Calculated properties

| Crystal | Space group | Case | Method | Remark | Result |
|---|---|---|---|---|---|
| alpha-Al2O3 | R-3c | interstitial N, charge +3 | DFT (r2SCAN) | such values missed their lab check; metastable, as the same atoms form a lower defect | O 1s binding energy shift from the defect-free crystal in the initial-state approximation, for one atom 1.4 Å from the defect centre (lower value of 2 site types at this distance) 4.52 eV; initial-state ΔEB(O 1s) w.r.t. perfect crystal (one atom at r = 1.4 Å from defect center, higher-valued of 2 site types at this r) 4.59 eV; defect-induced change in the 1s binding energy of one oxygen atom 1.5 Å from the center of the defect (initial-state model, relative to the perfect crystal) 4.55 eV; initial-state contribution to the O 1s XPS binding-energy shift from the pristine crystal, averaged over 2 atoms 2.4 Å from the defect centre 1.14 eV; defect-induced change in the 1s binding energy of one oxygen atom 2.5 Å from the center of the defect (initial-state model, relative to the perfect crystal) 1.11 eV; defect-induced change in the 1s binding energy of one oxygen atom 2.8 Å from the center of the defect (initial-state model, relative to the perfect crystal) 1.34 eV |
| low quartz (SiO2) | - | silicon interstitial, in the q = +2 charge state | DFT (r2SCAN) | such values missed their lab check | defect-induced change in the 1s binding energy of one oxygen atom 1.5 Å from the center of the defect (initial-state model, relative to the perfect crystal) 1.98 eV; O 1s binding energy shift from the defect-free crystal in the initial-state approximation, for one atom 2.1 Å from the defect centre (lower value of 2 site types at this distance) 1.85 eV; initial-state ΔEB(O 1s) w.r.t. perfect crystal (one atom at r = 2.1 Å from defect center, higher-valued of 2 site types at this r) 2.06 eV; defect-induced change in the 1s binding energy of one oxygen atom 2.3 Å from the center of the defect (initial-state model, relative to the perfect crystal) 1.87 eV; defect-induced change in the 1s binding energy of one oxygen atom 3.3 Å from the center of the defect (initial-state model, relative to the perfect crystal) 3.92 eV; O 1s binding energy shift from the defect-free crystal in the initial-state approximation, for one atom 3.8 Å from the defect centre (lower value of 2 site types at this distance) 2.88 eV |
| bixbyite In2O3 | - | carbon on the oxygen site next to a hydrogen interstitial defect, in the q = +1 charge state | DFT (r2SCAN) | such values missed their lab check | O 1s binding energy shift from the defect-free crystal in the initial-state approximation, for one atom 3.4 Å from the defect centre (lower value of 2 site types at this distance) 0.08 eV; initial-state ΔEB(O 1s) w.r.t. perfect crystal (one atom at r = 3.4 Å from defect center, higher-valued of 2 site types at this r) 0.49 eV; defect-induced change in the 1s binding energy of one oxygen atom 4.0 Å from the center of the defect (initial-state model, relative to the perfect crystal) 0.77 eV; defect-induced change in the 1s binding energy of one oxygen atom 4.8 Å from the center of the defect (initial-state model, relative to the perfect crystal) 0.54 eV |
| HfZrO4 | Pc, no. 7 | silicon on the hafnium site next to a hydrogen interstitial defect, polar orthorhombic, layer-by-layer Hf/Zr ordering on (001), defect charge +1 | DFT (r2SCAN) | such values missed their lab check | defect-induced change in the 1s binding energy of one oxygen atom 1.0 Å from the center of the defect (initial-state model, relative to the perfect crystal) 1.35 eV; defect-induced change in the 1s binding energy of one oxygen atom 1.8 Å from the center of the defect (initial-state model, relative to the perfect crystal) 0.01 eV; defect-induced change in the 1s binding energy of one oxygen atom 2.2 Å from the center of the defect (initial-state model, relative to the perfect crystal) 0.07 eV; defect-induced change in the 1s binding energy of one oxygen atom 2.3 Å from the center of the defect (initial-state model, relative to the perfect crystal) -0.40 eV; initial-state contribution to the O 1s XPS binding-energy shift from the pristine crystal, averaged over 2 atoms 2.4 Å from the defect centre 0.22 eV; defect-induced change in the 1s binding energy of one oxygen atom 2.8 Å from the center of the defect (initial-state model, relative to the perfect crystal) 0.39 eV |
| rutile GeO2 | P42/mnm | vacancy of O, charge 0 | DFT (r2SCAN) | such values missed their lab check | initial-state contribution to the O 1s XPS binding-energy shift from the pristine crystal, averaged over 2 atoms 3.2 Å from the defect centre 0.00 eV; defect-induced change in the 1s binding energy of one oxygen atom 3.9 Å from the center of the defect (initial-state model, relative to the perfect crystal) 0.32 eV |
| bixbyite Y2O3 | - | tin on the yttrium site, charge q = -1, host site Y (CN 6, d(Y–O) = 2.28 Å) | DFT (r2SCAN) | such values missed their lab check | initial-state contribution to the O 1s XPS binding-energy shift from the pristine crystal, averaged over 3 atoms 2.4 Å from the defect centre -0.17 eV; initial-state contribution to the O 1s XPS binding-energy shift from the pristine crystal, averaged over 3 atoms 2.5 Å from the defect centre -0.55 eV; initial-state contribution to the O 1s XPS binding-energy shift from the pristine crystal, averaged over 2 atoms 4.4 Å from the defect centre -0.32 eV |
| monoclinic ZrO2 | P2_1/c, no. 14 | carbon on the oxygen site next to fluorine on the oxygen site, defect charge -1, O sites with CN = 4 (host O–Zr 2.15–2.27 Å) and CN = 3 (host O–Zr 2.05–2.16 Å) | DFT (r2SCAN) | such values missed their lab check | initial-state contribution to the O 1s XPS binding-energy shift from the pristine crystal, averaged over 2 atoms 2.7 Å from the defect centre -0.26 eV; defect-induced change in the 1s binding energy of one oxygen atom 2.9 Å from the center of the defect (initial-state model, relative to the perfect crystal) -0.25 eV; defect-induced change in the 1s binding energy of one oxygen atom 3.0 Å from the center of the defect (initial-state model, relative to the perfect crystal) -0.25 eV; oxygen 1s initial-state chemical shift in binding energy, referenced to the perfect lattice and averaged over the 2 atoms in the lower-valued of 2 distinct sets lying 3.1 Å from the centre of the defect -0.23 eV; initial-state ΔEB(O 1s) w.r.t. perfect crystal (one atom at r = 3.1 Å from defect center, higher-valued of 2 site types at this r) -0.16 eV; defect-induced change in the 1s binding energy of one oxygen atom 3.3 Å from the center of the defect (initial-state model, relative to the perfect crystal) -0.14 eV |
| anatase TiO2 | I41/amd | Mg on Ti's site, charge -2 | DFT (r2SCAN) | such values missed their lab check | initial-state contribution to the O 1s XPS binding-energy shift from the pristine crystal, averaged over 4 atoms 2.0 Å from the defect centre -0.50 eV; initial-state contribution to the O 1s XPS binding-energy shift from the pristine crystal, averaged over 2 atoms 2.1 Å from the defect centre -0.53 eV; defect-induced change in the 1s binding energy of one oxygen atom 3.9 Å from the center of the defect (initial-state model, relative to the perfect crystal) -0.13 eV |